Calculated properties

SbTe2 (space group P-3m1), (01-11) slab; r2SCAN+rVV10; surface energy per unit area: 0.29 J m-2